First-principles data

tetragonal Cl$_2$Er$_2$O$_5$Sr$_3$(001) surface (No. 139); r²SCAN (remark: 4f levels left out); electron affinity χ from a semilocal functional 2.08 eV; ionization potential (semilocal DFT) 6.14 eV
cubic O$_6$Sc$_3$Y (No. 206), ion: Cu, by: interstitial, directions: 1; a search for hops corrected in HSE06 (with a learned potential, which alone relaxed some or all structures); E$_m$ (Cu_i, lowest-barrier path, HSE06) 0.919 eV
orthorhombic IrO$_6$Y$_2$ (No. 19); r²SCAN; shear modulus G 38 GPa; Young's modulus of elasticity 98 GPa
orthorhombic InY$_2$(201) surface (No. 62); r²SCAN; work function φ 3.18 eV
tetragonal Fe$_2$Si$_2$Zr(105) surface (No. 139), NSP calculation; r²SCAN; surface energy 2.21 J/m^2
Ti4Cd2N (Fd-3m); r2SCAN+rVV10; E$_{form}$ -0.45 eV atom⁻¹
tetragonal Cu$_8$Si (No. 139); r2SCAN+rVV10; E$_{form}$ -0.03 eV atom⁻¹
trigonal In$_2$O$_9$Sc$_4$(01$\bar{1}$2) surface (No. 165); r²SCAN; VBM depth below vacuum 5.81 eV